First-principles data

crystal, space group, method, ΔH_f [eV/atom]
Pd2Se3, Cmcm, r²SCAN+rVV10, -0.32